1. hydroxylated α-cristobalite SiO₂(101) (single silanols, 4.9 OH/nm²), band of the bend of OH bonded to Si (mixed with the Si-O stretch of OH bonded to Si; motion of the slab's own bonds; the lower in wavenumber of 2 such; one mode per cell) at the reacting site before the step In-O-H* + HfCl4 → In-O-HfCl3* + HCl (earlier: InMe3 binds at O-H and loses Me as CH4, then H2O replaces the grafted group's Me with OH, releasing CH4 (twice)), 1.6 nm² cell: r²SCAN+rVV10 (remark: not checked against measurements) infrared intensity (per cell, field normal to the surface) 29 km/mol